Simulation summary

| Compound | Symmetry | System | Functional | Result |
|---|---|---|---|---|
| tetragonal lead titanate | - | - | HSE | theoretical bandgap energy 3.2 eV |
| In3Ni | P4/nmm, #129 | nonmagnetic calculation | r²SCAN | bulk modulus B0 72 GPa |
| CrLiS2 | R-3m, #166 | - | GGA-PBE | total magnetic moment per atom 0.0 μB per atom |
| rubidium nickel tribromide (RbNiBr3) | P63/mmc, #194 | - | GGA-PBE | heat of formation -0.9 eV per atom |
| CaMgPb | Pnma, #62 | - | GGA-PBE | total magnetic moment per atom 0.0 μB per atom |
| GdPdSi | P-6m2, #187 | - | r²SCAN | heat of formation -0.9 eV per atom |
| AsCaLi | P-62m, #189 | - | r²SCAN | heat of formation -1.2 eV per atom |
| F4MnNi | I4/mcm, #140 | - | r2SCAN+U | density ρ 4.67 g/cc; decomposition energy ΔEd (compound minus competing phases) 95 meV atom⁻¹ |